DFT results

Crystal, Case, Theory, Remark, "log10 of the fractional coverage of physisorbed or chemisorbed intact molecules in equilibrium with the gas at 250 °C, not counting reactions"
"SiOCH model surface of methylated a-SiO2 (2.8 Si-CH3/nm², 1.4 OH/nm²)", "butyltrihydroxysilane adsorbed, surface cell area 1.45 nm², p = 10 Pa", transition-state theory on ωB97M-V//r²SCAN+rVV10, not checked against measurements; one patch of a glass that a learned potential made; the slab may have a lower form, -5.3
amorphous Si3N4 with 4.3 NH2 and 4.3 NH per nm², "HfCl4 adsorbed on a full inhibitor layer of 2,2,6,6-tetramethyl-3,5-heptanedione (enol) (bound by Hthd + NH2* → C11H19O2* + NH3; 1.7 per nm²), 1.16 nm² cell, gas at 10 Pa", transition-state theory on r²SCAN+rVV10, not checked against measurements; one patch of a glass that a learned potential made; the slab has a lower form; with estimated vibrations, -9.5
clean Ru(0001), "dicarbonyl(cyclopentadienyl)(ethyl)ruthenium adsorbed on a full inhibitor layer of acetylacetone (enol) (bound by Hacac → C5H7O2* + ½ H2; 2.5 per nm²), less one molecule per cell,, surface cell area 1.57 nm², p = 10 Pa", transition-state theory on r²SCAN+rVV10, not checked against measurements; it binds more strongly between the inhibitors; rates may be too high at low temperature; with estimated vibrations, -6.0